Simulation summary

Task: estimate the DFT (r2SCAN) result for an O atom (bonded to 2 In, 1 Ga and 1 Zn; 3.00 Å from the defect) at an O vacancy holding two H (charge 0; as two H on metals; the missing O was bonded to 2 In, 1 Ga and 1 Zn; nearest metals Zn at 2.0 Å, Ga at 2.4 Å, In at 2.5 Å, In at 2.5 Å and Ga at 3.3 Å) in a-InGaZnO4 at a low density of 4.75 g/cm³ (remark: such values missed their lab check; a learned potential made the glass).
Answer: quadrupole coupling C_Q of ¹⁷O 3.23 MHz and field-gradient asymmetry η 0.52